First-principles data

r2SCAN predicts that Ti₂NbSi₆(010) surface (space group C222, No. 21) (a half-occupied layer of Nb termination above 2 Si) has an E_surf of 2.14 J m⁻².

r2SCAN+rVV10 gives Co₂PdNb₄Se₁₂(201̄) surface (space group C2/m, No. 12) (Se termination above Se and Se) an E_vac − EF of 5.49 eV.

r2SCAN+rVV10 with HSE06 band edges predicts that Be replacing Al (Be_Al) in wurtzite AlSb (at the chemical potential limit most favorable to the defect) has a defect formation energy with EF halfway between the VBM and CBM of -0.03 eV.

r2SCAN with HSE06 band edges predicts that C replacing N (C_N) in MgGa₂GeN₄ (space group I4̄2m, No. 121) (at the chemical potential limit most favorable to the defect) has a formation energy at the VBM for charge state +1 of 2.34 eV, a formation energy at the VBM for charge state 0 of 2.55 eV and a formation energy at the VBM for charge state -1 of 4.36 eV.